Simulation summary

formula	symmetry	system	functional	result	expt.
CGe7	P3m1	-	DFT (PBEsol)	lowest ω_opt(Γ) (< 0 if imaginary) 49.88 cm⁻¹	-
GeNiSrZn2	Cmcm	-	DFT (PBEsol)	lowest ω_opt(Γ) (< 0 if imaginary) 33.48 cm⁻¹	-
CuIrNi	I4mm	under 10 GPa	r2SCAN meta-GGA	DOS within ~0.2 eV of EF 1.181 states/eV per atom; mean Fermi speed 2.868 10⁵ m/s	-
InAlN2	I-42d	-1.5% uniaxial strain along [001]	revPBE0	calculated energy band gap 3.22 eV	Al0.5In0.5N (alloy, wurtzite, P63mc): optical gap = 2.56 eV (film, sputtered on sapphire, degenerate n-type 10^20-10^21 cm-3, Burstein-Moss shifted)
BrH4ILi2O2	Pmm2	-	r2SCAN meta-GGA	ε∞ (isotropic average) 2.982; direction-averaged n(0) 1.727	-
Al2As3In3P2	R3m	-	PET-OMat-S+D3(BJ) (machine-learned potential)	compression modulus 64 GPa	-
AsCuIn2Se2	I-4m2	in the CuIn2AsTe2 lattice	B3PW91	calculated minimum vertical band gap 0.229 eV	-
α-Bi2O3	P21/c	at 15 GPa	SCAN+rVV10	calculated minimum vertical band gap 2.443 eV	Bi2O3 (β, tetragonal, P-421c) at ambient pressure: band gap = 2.58 eV
K4Pd2S5O	Cm	-	HSE06 hybrid DFT	mean bond length at the O site for 2-fold coordination 2.167 Å; mean bond length at the S site for 2-fold coordination 2.425 Å	-
La2S2Se	Immm	-	WC	calculated minimum vertical band gap 2.143 eV	-
Br6LaRbSn	P312	(11-20) biaxial strain, ε = +1%	r²SCAN+SOC	calculated minimum vertical band gap 3.330 eV	-
AlCu2S2Se2Tl	P1	-	r2SCAN meta-GGA	mean bond length at the S site for 4-fold coordination 2.364 Å	-